- Zr_Hf at the 180° domain wall on (110) in polar orthorhombic Hf0.5Zr0.5O2 (space group Pca2_1), with the tetragonal pattern reversed and the polar layers in register, cations ordered in planes that alternate along c, charge 0, defect at (0, 0, 0) of the non-polar parent's cell, one defect per 74 Å² of wall, wall moving with oxygen crossing the cation plane: HSE06 on r²SCAN+rVV10 geometries (remark: not checked against measurements; depends on the cell's width) barrier to the wall stepping through the defect in the more favourable direction 0.254 eV, barrier to the wall stepping through the defect in the less favorable direction 0.255 eV, overall activation energy for the domain wall to cross the defect, easier direction 0.284 eV, overall migration barrier of the domain wall past the defect in the harder direction 0.285 eV, domain-wall propagation barrier in the absence of the defect, at equal wall area 0.283 eV
- clean TiSi2(001) with the C54 structure, reaction Hf(NMe2)4 → Hf(NMe2)3* + NMe2* (Hf(NMe2)4 = tetrakis(dimethylamido)hafnium) at a full inhibitor layer of aniline (bound by aniline → C6H6N* + H*; 4.5 per nm²), less one molecule per cell,, 1.57 nm² supercell: r²SCAN+rVV10 (remark: other bonds change too; the slab has a lower form) TS bond length of the reacting Hf–N pair 3.03 Å, TS bond length of the reacting N–Ti pair 2.21 Å